Computed values

1. Mg at the coincidence interface between Ru(0001) and β-Si3N4(0001), most stable interstitial site, one solute atom per 1.58 nm², matched at 25:3 surface cells, rotated by 30°, Si3N4 strained by 2.6% and 2.6%: r2SCAN (remark: not checked against measurements; an idealized interface, with no sites tried inside the Si3N4) solute segregation energy, referenced to a substitutional site in bulk Ru (negative values favour segregation) -2.02 eV
2. 4H-SiC, point defect Au_C, on the 2b site with 4 Si neighbours at a mean 1.88 Å: DD-RSH-CAM d_min(Au–Si), q = +3 2.31 angstrom, Δr(Au) from the lattice site, q = +3 0.01 angstrom, d_min(Au–Si), q = +2 2.29 angstrom, Δr(Au) from the lattice site, q = +2 0.13 angstrom, d_min(Au–Si), q = +1 2.25 angstrom, Δr(Au) from the lattice site, q = +1 0.19 angstrom
3. carbon at the Σ9 (114)[1-10] symmetric tilt grain boundary in fcc iridium, one solute atom per 1.25 nm²: r2SCAN (remark: this method missed its lab check) E_seg,min (from a bulk Ir interstitial site, negative if bound) -1.83 eV
4. La2CuGe6 in Amm2, r2SCAN structure, axes b < a < c: r²SCAN + spin-orbit coupling + Boltzmann transport with a constant mean free path (remark: not checked against measurements) three-axis-averaged transverse orbital Δρ/ρ(0) at Bℓ = 100 T nm (ℓ the mean free path) 3.7 %, three-axis-averaged transverse orbital Δρ/ρ(0) at Bℓ = 1000 T nm (ℓ the mean free path) 94 %, longitudinal orbital magnetoresistance Δρ/ρ at Bℓ = 100 T nm, averaged over three axes 1.5 %, longitudinal orbital magnetoresistance Δρ/ρ at Bℓ = 1000 T nm, averaged over three axes 19 %
5. amorphous phase of In-Ga-Zn-O with 1:4:1 cation stoichiometry, O atom (bonded to 4 Ga; 3.52 Å from the defect) at an O vacancy holding two H (charge 0; as two H on metals; the missing O was bonded to 3 Ga; nearest metals Ga at 1.8 Å, Ga at 2.0 Å, Ga at 2.4 Å, Ga at 2.8 Å and Zn at 3.2 Å): r2SCAN (remark: such values missed their lab check; a learned potential made the glass) electric quadrupole coupling constant C_Q of the O-17 nucleus 3.30 MHz, electric field gradient asymmetry parameter 0.50
6. orthorhombic (Pca2_1) ZrO2(001) ferroelectric capacitor with V-terminated VN(111) electrodes at zero bias, 8 cation planes thick, rock-salt VN strained to fit the film, abrupt single-domain model, polarization counted from cubic fluorite: r²SCAN+rVV10 (remark: the same calculation in HSE06 missed its lab check; the electrode is strained by up to 5.0%) electron Schottky barrier height with polarization pointing away from the interface 1.19 eV, conduction-band offset from the electrode Fermi level (P toward the interface) 1.39 eV, hole injection barrier at the electrode from which the polarization points away 3.23 eV, hole barrier Φh at the interface with positive bound polarization charge 3.04 eV
7. (101) face of alpha-cristobalite SiO2 carrying 4.9 hydroxyls per square nanometre as single silanols, C atom (in C8H13HfO; bonded to 3 H and Hf) of the adsorbed product of the step O-H* + Hf(MeCp)2Me(OMe) → O-Hf(MeCp)Me(OMe)* + MeCpH, coverage 0.61 per nm²: HSE06 ΔSCF on r²SCAN+rVV10 geometries (remark: its lab check passed, but had no case like this; the product may have lower forms) C 1s binding energy (referenced to the vacuum level of the adsorbate-free surface, calibrated to one measured line) 288.67 eV
8. diamond cubic Si in No. 227, point defect Tc_i, charge -1, spin 1, about Td symmetry, nucleus: Si with 4 Si at 2.36 Å, 6.08 Å from the atom with the most spin, mean of 24 alike: HSE06 (remark: sensitive to the k-mesh; the isotropic part lacks core polarization) ²⁹Si principal hyperfine coupling constant (smallest in magnitude) -1.91 MHz, intermediate-magnitude principal value of the ²⁹Si hyperfine tensor -1.94 MHz, ²⁹Si principal hyperfine coupling constant of largest magnitude -2.74 MHz
9. amorphous HfO2 with 6.7×10¹⁴ OH/cm², reaction C3H9OSi* + H* → C3H10OSi at a full inhibitor layer of chlorotrimethylsilane (bound by SiMe3Cl + H* → SiC3H9* + HCl; 2.5 per nm²), 1.19 nm² cell: rev-vdW-DF2//r²SCAN+rVV10 (remark: r2SCAN+rVV10 missed its lab check on layers' densities and losses; one patch of a glass that a learned potential made) activation energy 0.73 eV, reaction energy with products adsorbed 0.72 eV, E_rxn, separated final state 2.01 eV, byproduct desorption energy, E_des 1.30 eV
10. decomposition of adsorbed CH3CH to adsorbed CH3 and adsorbed CH on Al-terminated θ-CuAl2(001): rev-vdW-DF2 (remark: not checked against measurements) ΔE of reaction with adsorbates at infinite separation -0.10 eV
11. Nb–Tc pair (neutral atoms, isolated), lowest electronic state found, spin-unrestricted: scalar-relativistic ωB97M-V (remark: unlike r2SCAN's) number of excess majority-spin electrons at a distance of 0.3 Å 0.00, number of excess majority-spin electrons at a distance of 0.4 Å 2, number of excess majority-spin electrons at a distance of 0.5 Å 0.00, number of excess majority-spin electrons at a distance of 0.6 Å 0.00, number of excess majority-spin electrons at a distance of 0.7 Å 0.00
12. Sr5Al9 in No. 166: r2SCAN a (hexagonal axes) 5.857 angstrom, c_hex 35.660 angstrom
13. WSe2 (2H polytype, P63/mmc) containing 5.0×10²⁰ P atoms per cm³ on 1.56% of its Se lattice sites, bulk layered crystal, periodic array of neutral dopants, at the undoped r2SCAN+rVV10 lattice, no spin-orbit coupling: LAK on r²SCAN+rVV10 geometries (remark: the same calculation in HSE06 missed its lab check; the sampled k-points may miss some valleys) optical mass of the pristine host at the same hole density with compensating jellium 0.838 m_e, unscreened plasma frequency ħω_p (undoped host, same hole density, compensating jellium) 0.910 eV
14. amorphous Ga-Zn mixed oxide with a molar Ga-to-Zn ratio of 1:5, Zn atom (bonded to 4 O; 2.97 Å from the defect) at interstitial H (charge +1; as a hydroxyl; nearest metals Zn at 2.4 Å, Zn at 2.6 Å, Zn at 2.6 Å, Zn at 3.0 Å and Ga at 3.0 Å): r2SCAN (remark: such values missed their lab check; a learned potential made the glass; the sign means little, as η is near 1) nuclear quadrupole coupling constant C_Q of ⁶⁷Zn 19.0 MHz, electric field gradient asymmetry parameter 0.90
15. amorphous In-Ga-Zn oxide (In:Ga:Zn = 5:1:6), In atom (neighbours O at 2.05, 2.08 and 2.10 Å; H at 2.24 Å; nearest metal In at 2.97 Å; 2.11 Å from the defect) at an O vacancy holding one H (charge 0; as H on metal; the missing O was bonded to 2 In and 2 Zn; nearest metals Zn at 1.9 Å, Zn at 2.1 Å, In at 2.1 Å, In at 2.3 Å and In at 3.7 Å): LAK on r²SCAN geometries (remark: a learned potential made the glass; this form is never the stable one in HSE06) atomic s spin population ρs in the PAW sphere 0.041 electrons, on-site p spin magnetisation within the PAW radius 0.062 electrons, net spin of d character in the atom's projector augmented-wave sphere 0.005 electrons
16. amorphous InGaZnO4 (cooled at 270 K/ps), In atom (with a share of the trapped electrons; neighbours O at 2.10, 2.11, 2.12 and 2.51 Å; nearest metal Ga at 2.76 Å; 1.8 Å from the defect) at an O vacancy (charge 0; the missing O was bonded to 1 In, 1 Ga and 2 Zn; nearest metals Ga at 1.7 Å, In at 1.8 Å, Zn at 2.5 Å, Zn at 2.6 Å and Ga at 3.4 Å): r²SCAN ΔSCF (remark: not checked against measurements; a learned potential made the glass) In 3d core-level shift (CLS) from the mean In binding energy in the pristine film -0.37 eV